When Au₆Si (No. 123) is calculated with PBEsol, the N(E) within ~0.4 eV of E_F is 0.317 states/eV per atom.

When Co2WSi2 (I4/mmm) is calculated with LDA, the N(E) within ~0.2 eV of E_F is 0.761 states/eV per atom.

When Zr₄N₃ (No. 2) is calculated with optPBE-vdW, the N(E) within ~0.4 eV of E_F is 0.390 states/eV per atom.

When a MnCo₄Al₅(110) slab (No. 123) (film thickness 4.0 Å) is calculated with PBEsol+DMFT, the largest local d moment surviving at long times in the paramagnet is 3.124 Bohr magnetons and the largest unscreened (instantaneous) d-shell local moment is 3.359 Bohr magnetons.

When Ge₃Te₄ (No. 166) is calculated with r2SCAN+rVV10, the mean atomic volume is 27 Å^3/atom.

We ran PBEsol on a FeIrCo₄(110) slab (No. 47) (film thickness 4.1 Å) (remark: not the ground state) and found that its mean distance to the closest neighbouring atom is 2.410 Å, its geometric slab thickness excluding atomic radii is 2.038 Å and its minimum interatomic distance is 2.391 Å.

When a neutral native barium interstitial in Ba₂PtZn₃Ga₄ (No. 115) (pure-element reservoirs, 30-atom supercell) is calculated with r2SCAN+SOC (remark: doubtful: it includes the strain energy of another functional's geometry), the formation energy is 3.2 eV.

We ran r2SCAN+D3(BJ) on In₂Ga₄Te₅Se (No. 8) and found that its mean atomic volume is 31 Å^3/atom.